First-principles data

rhombohedral Na₃PO₃S (R3c) was studied in r2SCAN, where its compression modulus equals 43 GPa. the hexagonal Rb₂Na(213̄0) surface (P6₃/mmc) was studied in r²SCAN+rVV10, where its workfunction equals 2.08 eV. monoclinic Mg₄Mo₂O₉ (C2/c) was studied in r²SCAN+U, where its compression modulus equals 156 GPa. Within r2SCAN, the rhombohedral S₃O₉(101̄1) surface (R3m) is found to have a surface energy σ of 0.03 J/m^2. Within r2SCAN, tetragonal Fe₅Pt₄Au (P4/m) is found to have a density of 14.80 g/cm^3, a formation energy with respect to competing phases of 26 meV atom⁻¹, an E_coh of 5.20 eV per atom and a density of states at the Fermi energy of 0.55 per eV per atom. Within r²SCAN+rVV10, Rb2K2PdTe2Cl2 (Cmmm) is found to have a mean atomic volume of 31.1 Å³/atom. Cu2WTe2Se2 (Fmm2) was studied in r2SCAN, where its net spin moment equals 0.00 μ_B/atom. Within r²SCAN0, MnAl7F24 (P-1) (remark: the magnetic order is undecided) is found to have a maximum local magnetic moment of 3.28 μB, a magnetization of 0.13 T and an E(lowest non-FM order) − E(FM) of 0.0 meV per magnetic atom. Within r2SCAN, the orthorhombic Cr₂GeO₆(010) surface (Pnma) is found to have a valence band maximum below the vacuum level of 7.37 eV. Within r2SCAN, trigonal CuTcO₄ (P3₁21) is found to have a modulus of rigidity of 5 GPa and a modulus of elasticity in tension of 13 GPa. Within r2SCAN, SrBe4O5 (Pnna) is found to have a net spin moment of 0.00 μ_B/atom. rock-salt AgF (Fm-3m) was studied in HSE06, where its theoretical bandgap equals 1.36 eV. When it is measured, the band gap is 2.8 eV (rocksalt, indirect). Si16C15N (Cm) was studied in r²SCANh, where its ΔHf equals -0.30 eV per atom. Within r2SCAN, hexagonal LiC₂ (P6/mmm) is found to have a mean atomic volume of 6.7 Å³/atom. Within r2SCAN, monoclinic Hf₆C₅H (C2/m) is found to have a density of 12.53 g/cm^3, a formation energy with respect to competing phases of 14 meV atom⁻¹, an E_coh of 7.60 eV per atom and a density of states at the Fermi energy of 0.26 per eV per atom. the cubic Y₂Ni₂O₇(331) surface (Fd3̄m) (nonmagnetic calculation) was studied in r²SCAN+U (remark: may be polar), where its surface energy σ equals 1.56 J/m^2. Within r2SCAN, triclinic K₃LiMo₃Se₅ (P1̄) is found to have a ΔHf of -0.98 eV per atom. Within r²SCAN, averaged at 300 K, over all directions, monoclinic LiZnAlS₃ (P2₁) is found to have a ⟨mh*⟩ of 1.64 mₑ. Within r2SCAN, ScHfNb2C4 (P2/m) is found to have a mean atomic volume of 11.8 Å³/atom. Within r2SCAN, Ti2SbN (Cmcm) is found to have a mean atomic volume of 16.6 Å³/atom. Within HSE06, monoclinic Ga₈Al₇PbAs₁₅S (Cm) is found to have a theoretical bandgap of 1.18 eV. InRe3N6 (P6322) was studied in r²SCANh, where its ΔHf equals -0.14 eV per atom. Ba2AsF (P21/c) was studied in HSE06+D3, where its theoretical minimum vertical gap between the valence and conduction bands equals 2.04 eV, its theoretical electronic band gap Eg with SOC included equals 1.94 eV, its density equals 5.25 g/cm^3 and its formation energy with respect to competing phases equals 15 meV atom⁻¹. Within r2SCAN, the tetragonal Lu₂Zn₆Th₂O₆S₇(101) surface (P4̄m2) is found to have a surface energy σ of 0.82 J/m^2.